Y₂IrAl (space group P2₁/m) by r²SCAN → interband ε2 (0.5 eV) 70, interband ε2 (0.75 eV) 57, interband ε2 (1 eV) 43, interband ε2 (1.25 eV) 31, interband ε2 (1.5 eV) 25, interband ε2 (2 eV) 13
Mo₃Al₄Ge₂ (space group C2) by r²SCAN → elastic constant (C46) 4.4 GPa
CaZnF4 (space group Cmc21) by r²SCAN → bulk modulus 75 GPa
FrReF₆ (space group R3̄m) by r²SCAN → energy above hull 0.0 meV/atom, density 5.50 g/cm³, formation energy with spin-orbit coupling -2.629 eV/atom
Fr₂RbMnO₄ (space group Imm2) by r2SCAN+U → energy above hull 17 meV/atom, density 5.66 g/cm³, formation energy with spin-orbit coupling -1.715 eV/atom
Mg₂Ni₃Ga (space group P6₃/mmc) by r²SCAN → elastic constant (C11) 223 GPa, elastic constant (C12) 71.4 GPa, elastic constant (C13) 76.8 GPa, elastic constant (C33) 237 GPa, elastic constant (C44) 53.0 GPa
Li₂AgGeF₈ (space group Cmmm) by r2SCAN shifted to the HSE06 gap → refractive index at 589 nm (along a) 1.95, refractive index at 589 nm (along b) 1.47, refractive index at 589 nm (along c) 1.52
Ni₃PtSi₄ (space group P2₁/m) by r²SCAN → states at Fermi level with spin-orbit coupling 0.27 per eV per atom, cohesive energy with spin-orbit coupling 5.20 eV/atom
Ni2In-type MnCoSi (space group P6₃/mmc) by r²SCAN → states at the Fermi level 0.41 per eV per atom
ordered Cs₀.₅K₁.₅InCl₃ (space group C2/m) by r2SCAN+rVV10 → volume 33 Å³ per atom
Mg₂CuGa₂ (space group C2/m) by r²SCAN → colour CIELAB (L*) 82, colour CIELAB (a*) 2, colour CIELAB (b*) -9, colour CIELAB (C*) 9
Nb6WMn (space group I4/mmm) by r²SCAN → states at the Fermi level per eV per atom of its element (Nb 4d) 0.83, states at the Fermi level per eV per atom of its element (W 5d) 0.62, states at the Fermi level per eV per atom of its element (Mn 3d) 1.10
Ca₃SbP (space group C2/m) by r2SCAN + SOC → valence spin splitting 0.00 meV, valence spin splitting coefficient α 0.00 eV Å, conduction spin splitting 0.00 meV, conduction spin splitting coefficient α 0.00 eV Å
Y₂BiSb (space group R3̄m) by r2SCAN+rVV10 → absorption of a small sphere in water (400 to 700 nm) 12 μm²/μm³, absorption of a small sphere in water (700 to 1350 nm) 4.3 μm²/μm³
SrBi₂ScO₆ (space group R3) by r²SCAN → states at the Fermi level per eV per atom of its element (Sr 4d) 0.006, states at the Fermi level per eV per atom of its element (Bi 6s) 0.069, states at the Fermi level per eV per atom of its element (Bi 6p) 0.012, states at the Fermi level per eV per atom of its element (Sc 3d) 0.022, states at the Fermi level per eV per atom of its element (O 2p) 0.063
K₂AuU₂Se₆ (space group C2/m) by r2SCAN+rVV10 → nearest neighbours (Au–Se) 2.52 Å, nearest neighbours (U–Se) 2.72 Å, nearest neighbours (K–Se) 3.22 Å
Sc2PtSn (space group P4/mmm) by r²SCAN → mean Bader charge (Sc) 1.54 e, mean Bader charge (Pt) -1.88 e, mean Bader charge (Sn) -1.19 e
Y₂Sc₃Pd₄Si₆ (space group Immm) by r²SCAN → interband ε2 (3 eV) 14, interband ε2 (5 eV) 7.8
platinum monoboride (space group I4/mmm) by r²SCAN → colour CIELAB (L*) 70, colour CIELAB (a*) 3, colour CIELAB (b*) -5, colour CIELAB (C*) 6
SrPd (space group P6₃/mmc) by r²SCAN → states at the Fermi level 0.41 per eV per atom
LiScHfS₄ (space group Imma) by r2SCAN shifted to the HSE06 gap → refractive index at 589 nm (along a) 2.80, refractive index at 589 nm (along b) 2.66, refractive index at 589 nm (along c) 2.72
TiFeZn (space group I4mm) by r²SCAN → interband ε2 (0.5 eV) 9.5, interband ε2 (0.75 eV) 27, interband ε2 (1 eV) 29, interband ε2 (1.25 eV) 25, interband ε2 (1.5 eV) 22, interband ε2 (2 eV) 22
TiCuGe (space group P6̄2m) by r²SCAN → field gradient Vzz (Ti) -1.23 ×10²¹ V/m², field gradient's asymmetry (Ti) 0.13, quadrupole coupling size (Ti) 7.36 MHz, highest NQR line (Ti) 1.58 MHz, field gradient Vzz (Cu) -0.34 ×10²¹ V/m², field gradient's asymmetry (Cu) 0.83
NaRuF₅ (space group C2/c) by r²SCAN → magnetic moment 0.0 μB per atom
Ti₄WIr₃ (space group P4/mmm) by r²SCAN → field gradient Vzz (W) 25.8 ×10²¹ V/m², field gradient's asymmetry (W) 0.00
Ac₂NSBr (space group C2/m) by r2SCAN+rVV10 → electron effective mass 0.51 electron masses
MgTiAgAu (space group F4̄3m) by r²SCAN → permittivity at 633 nm (ε1) -0.59, permittivity at 633 nm (ε2) 14
Na₄HgBr₄ (space group I4/m) by r2SCAN+rVV10 → electron density of states mass 1.3 m_e, effective density of conduction states at 300 K 3.7e+19 per cm³, distance to the next conduction band 0.75 eV, hole mass 5.0 m_e, hole density of states mass 5.2 m_e, effective density of valence states at 300 K 2.9e+20 per cm³
ordered YTe₀.₂S₀.₈ (space group C2/m) by r²SCAN → resistivity times mean free path along worst axis 23.8 ×10⁻¹⁶ Ω m²
Zr₄MnCu (space group P4/mcc) by r²SCAN → mean Bader basin volume (Zr) 19.4 Å³, mean Bader basin volume (Mn) 20.1 Å³, mean Bader basin volume (Cu) 19.2 Å³
Ba₂Ag₅Al₅ (space group Pmmm) by r²SCAN → mean Bader charge (Ba) 1.19 e, mean Bader charge (Ag) -0.85 e, mean Bader charge (Al) 0.37 e
YCrF₅ (space group P2₁/c) by r2SCAN+U → bulk modulus 26 GPa